Computed values

compound	symmetry	method	remark	energy of mixing from Ca2Ga2O5 and Pb2Ga2O5 in the Ima2 structure [meV/atom]
Ca₃PbGa₄O₁₀	No. 1	WC	doubtful: it includes the strain energy of another functional's geometry	3.432